Simulation summary

We ran DD-PBE0 on HSE06 geometries on Re on the Si site in beta-Si3N4 (charge +1, spin 1, about Cs symmetry, nucleus: Si with 4 N at 1.72 to 1.74 Å, 3.09 Å from the atom with the most spin, mean of 2 alike) (remark: the isotropic part lacks core polarization) and found that its A_iso(²⁹Si) is -11.1 MHz and its A_dip(²⁹Si) (A∥ = A_iso + 2A_dip) is -0.86 MHz. When an O atom (bonded to 1 Ga at 1.99 Å, 2 Zn at 2.03 to 2.04 Å and 1 Sn at 2.17 Å; bonded to the added Sn; 2.4 Å into the amorphous InGaZnO4 from the interface) at Sn on Ga's site with added H (charge +2; 2.0 Å into the amorphous InGaZnO4 from the interface) in a stack of Al2O3 on InGaZnO4 (both amorphous) is calculated with HSE06 ΔSCF (remark: atoms' shifts narrowly missed their lab check; one small model of the interface; includes a wider rearrangement of the stack), the O 1s XPS peak shift toward higher binding energy from the average position inside the amorphous InGaZnO4 before the defect is introduced is 0.56 eV.